First-principles data

## interstitial H near the interface of amorphous ZrO2 on amorphous Al2O3, 1.9 Å into the amorphous ZrO2 from interface 2, bonded to 1 O at charge +1, bonded to 2 Zr at charge -1
TASK results
remark: one site in one model; the same calculation in HSE06 missed its lab check
ε(+1/-1) − E_VBM, a-ZrO₂: 3.39 eV